## Si0.5Ge0.5(100) passivated with OH on the Si end and H on the Ge end of every dimer, switching sides from one dimer to the next in the row, surface Si atom (bonded to 2 Si and Ge, and to F of the adsorbate; 3.0 Å below the adsorbate-free surface's top heavy atom) beside reacted SF6 (split into F4S (with no bond to the surface) and 2 × F (on Si)), surface coverage 0.82 nm⁻²
r²SCAN ΔSCF on r²SCAN+rVV10 geometries results
remark: its lab check passed, but had no case like this; one random arrangement of the alloy; other products may be lower
Si 2p3/2 BE (vs. E_vac of the adsorbate-free surface, one-point calibration to experiment): 104.77 eV
binding energy offset of the silicon 2p3/2 photoemission peak from the substrate's own peak: 1.14 eV
initial-state Si 2p3/2 chemical shift referenced to the substrate signal: 0.75 eV
Si 2p3/2 core-level shift from the substrate line (final-state part only): 0.39 eV

## bare (0001)-oriented β-Si3N4 surface, Si atom (bonded to 3 Cl and Si, and to N of the surface; one of 2 alike) of intact adsorbed Si2Cl6, surface coverage 0.67 nm⁻²
r²SCAN ΔSCF on r²SCAN+rVV10 geometries results
remark: its lab check passed, but had no case like this; the surface is metastable, as it has a lower form; partly dissociated, with a bond stretched by over 18%; at best metastable, as a reacted form is lower
Si 2p3/2 BE (vs. E_vac of the adsorbate-free surface, one-point calibration to experiment): 107.72 eV
binding energy offset of the silicon 2p3/2 photoemission peak from the substrate's own peak: 0.91 eV
initial-state Si 2p3/2 chemical shift referenced to the substrate signal: 1.35 eV
Si 2p3/2 core-level shift from the substrate line (final-state part only): -0.44 eV

## fully CH3-functionalized Si(111), one CH3 per top-layer atom, surface Si atom (bonded to 3 Si, and to F of the adsorbate; 2.0 Å below the adsorbate-free surface's top heavy atom) beside reacted ClF3 (split into ClF (with no bond to the surface), CH3F (with CH3 from the slab, with no bond to the surface) and F (on Si)), surface coverage 0.87 nm⁻²
PBEsol ΔSCF on r²SCAN+rVV10 geometries results
remark: other products may be lower
Si 2p3/2 BE (vs. E_vac of the adsorbate-free surface, one-point calibration to experiment): 104.27 eV
binding energy offset of the silicon 2p3/2 photoemission peak from the substrate's own peak: 1.07 eV